{"formula": "Cs2CrO4", "sg": "Pnma", "xc": "r2SCAN meta-GGA", "√⟨u_a²⟩ of Cs at 298 K [Å]": 0.147, "root mean square displacement (RMSD) of Cs along the crystallographic b axis at 298 K [Å]": 0.149, "rms displacement of Cs along c at 298 K [Å]": 0.148, "√⟨u_a²⟩ of Cr at 298 K [Å]": 0.120, "root mean square displacement (RMSD) of Cr along the crystallographic b axis at 298 K [Å]": 0.123, "rms displacement of Cr along c at 298 K [Å]": 0.121}
{"formula": "SrGaSbO", "sg": "P63mc", "xc": "r2SCAN meta-GGA", "rms displacement of Sr along c at 298 K [Å]": 0.103, "square root of the mean-square displacement (MSD) of Sr along an axis normal to c at 298 K [Å]": 0.098, "rms displacement of Ga along c at 298 K [Å]": 0.096, "square root of the mean-square displacement (MSD) of Ga along an axis normal to c at 298 K [Å]": 0.100, "rms displacement of Sb along c at 298 K [Å]": 0.091, "square root of the mean-square displacement (MSD) of Sb along an axis normal to c at 298 K [Å]": 0.098}
{"formula": "Be2SnSiAs4", "sg": "I-4", "xc": "r2SCAN meta-GGA", "rms displacement of Be along c at 298 K [Å]": 0.095, "square root of the mean-square displacement (MSD) of Be along an axis normal to c at 298 K [Å]": 0.095, "rms displacement of Sn along c at 298 K [Å]": 0.085, "square root of the mean-square displacement (MSD) of Sn along an axis normal to c at 298 K [Å]": 0.083, "rms displacement of Si along c at 298 K [Å]": 0.081, "square root of the mean-square displacement (MSD) of Si along an axis normal to c at 298 K [Å]": 0.081}
{"formula": "ScSeS", "sg": "C2/m", "xc": "r2SCAN meta-GGA", "√⟨u_a²⟩ of S at 298 K [Å]": 0.101, "root mean square displacement (RMSD) of S along the crystallographic b axis at 298 K [Å]": 0.092, "rms displacement of S along c at 298 K [Å]": 0.078}
{"formula": "CsCr(CO3)2", "sg": "R-3", "xc": "r2SCAN+U", "rms displacement of Cs along c at 298 K [Å]": 0.110, "square root of the mean-square displacement (MSD) of Cs along an axis normal to c at 298 K [Å]": 0.141, "rms displacement of Cr along c at 298 K [Å]": 0.098, "square root of the mean-square displacement (MSD) of Cr along an axis normal to c at 298 K [Å]": 0.066, "rms displacement of C along c at 298 K [Å]": 0.098, "square root of the mean-square displacement (MSD) of C along an axis normal to c at 298 K [Å]": 0.076}
{"formula": "mixed-valence perovskite CsAuBr3", "xc": "r2SCAN+rVV10", "rms displacement of Cs along c at 298 K [Å]": 0.195, "square root of the mean-square displacement (MSD) of Cs along an axis normal to c at 298 K [Å]": 0.185, "rms displacement of Au along c at 298 K [Å]": 0.124, "square root of the mean-square displacement (MSD) of Au along an axis normal to c at 298 K [Å]": 0.128, "rms displacement of Br along c at 298 K [Å]": 0.171, "square root of the mean-square displacement (MSD) of Br along an axis normal to c at 298 K [Å]": 0.167}
{"formula": "Ba4ZrN4", "sg": "P-1", "xc": "r2SCAN meta-GGA", "√⟨u_a²⟩ of N at 298 K [Å]": 0.125, "root mean square displacement (RMSD) of N along the crystallographic b axis at 298 K [Å]": 0.133, "rms displacement of N along c at 298 K [Å]": 0.134}
{"formula": "MgCdS2", "sg": "I41/amd", "xc": "r2SCAN meta-GGA", "rms displacement of Mg along c at 298 K [Å]": 0.097, "square root of the mean-square displacement (MSD) of Mg along an axis normal to c at 298 K [Å]": 0.109, "rms displacement of Cd along c at 298 K [Å]": 0.109, "square root of the mean-square displacement (MSD) of Cd along an axis normal to c at 298 K [Å]": 0.095, "rms displacement of S along c at 298 K [Å]": 0.091, "square root of the mean-square displacement (MSD) of S along an axis normal to c at 298 K [Å]": 0.092}
{"formula": "D019 Mn3Ga", "sg": "P63/mmc", "xc": "r2SCAN meta-GGA", "rms displacement of Mn along c at 298 K [Å]": 0.078, "square root of the mean-square displacement (MSD) of Mn along an axis normal to c at 298 K [Å]": 0.084, "rms displacement of Ga along c at 298 K [Å]": 0.075, "square root of the mean-square displacement (MSD) of Ga along an axis normal to c at 298 K [Å]": 0.082}
{"formula": "C3H5N9", "sg": "P-1", "xc": "r2SCAN+rVV10", "√⟨u_a²⟩ of C at 298 K [Å]": 0.128, "root mean square displacement (RMSD) of C along the crystallographic b axis at 298 K [Å]": 0.142, "rms displacement of C along c at 298 K [Å]": 0.142, "√⟨u_a²⟩ of H at 298 K [Å]": 0.191, "root mean square displacement (RMSD) of H along the crystallographic b axis at 298 K [Å]": 0.196, "rms displacement of H along c at 298 K [Å]": 0.206}
{"formula": "Ca2NiCoSi4O12", "sg": "C2", "xc": "r2SCAN+U", "√⟨u_a²⟩ of Co at 298 K [Å]": 0.069, "root mean square displacement (RMSD) of Co along the crystallographic b axis at 298 K [Å]": 0.072, "rms displacement of Co along c at 298 K [Å]": 0.067, "√⟨u_a²⟩ of Si at 298 K [Å]": 0.060, "root mean square displacement (RMSD) of Si along the crystallographic b axis at 298 K [Å]": 0.065, "rms displacement of Si along c at 298 K [Å]": 0.060}
{"formula": "Bi2W2O9", "sg": "Pbcn", "xc": "r2SCAN meta-GGA", "√⟨u_a²⟩ of Bi at 298 K [Å]": 0.084, "root mean square displacement (RMSD) of Bi along the crystallographic b axis at 298 K [Å]": 0.081, "rms displacement of Bi along c at 298 K [Å]": 0.086, "√⟨u_a²⟩ of W at 298 K [Å]": 0.059, "root mean square displacement (RMSD) of W along the crystallographic b axis at 298 K [Å]": 0.060, "rms displacement of W along c at 298 K [Å]": 0.059}
{"formula": "Hg3AsS4Cl", "sg": "P63mc", "xc": "r2SCAN+rVV10", "rms displacement of Cl along c at 298 K [Å]": 0.134, "square root of the mean-square displacement (MSD) of Cl along an axis normal to c at 298 K [Å]": 0.158}
{"formula": "Bi2ScInO6", "sg": "R3", "xc": "r2SCAN meta-GGA", "rms displacement of O along c at 298 K [Å]": 0.096, "square root of the mean-square displacement (MSD) of O along an axis normal to c at 298 K [Å]": 0.094}
{"formula": "alpha-LiGaO2", "xc": "r2SCAN meta-GGA", "rms displacement of Li along c at 298 K [Å]": 0.104, "square root of the mean-square displacement (MSD) of Li along an axis normal to c at 298 K [Å]": 0.126, "rms displacement of Ga along c at 298 K [Å]": 0.071, "square root of the mean-square displacement (MSD) of Ga along an axis normal to c at 298 K [Å]": 0.055, "rms displacement of O along c at 298 K [Å]": 0.071, "square root of the mean-square displacement (MSD) of O along an axis normal to c at 298 K [Å]": 0.066}
{"formula": "Sc4N2S3", "sg": "C2/m", "xc": "r2SCAN meta-GGA", "√⟨u_a²⟩ of Sc at 298 K [Å]": 0.074, "root mean square displacement (RMSD) of Sc along the crystallographic b axis at 298 K [Å]": 0.069, "rms displacement of Sc along c at 298 K [Å]": 0.073, "√⟨u_a²⟩ of N at 298 K [Å]": 0.082, "root mean square displacement (RMSD) of N along the crystallographic b axis at 298 K [Å]": 0.073, "rms displacement of N along c at 298 K [Å]": 0.077}